Simulation summary

compound; space group; theory; remark; ΔE_f [eV atom⁻¹]
HgGe2S2; R-3m, #166; SCAN+rVV10; doubtful: it includes the strain energy of another functional's geometry; -0.2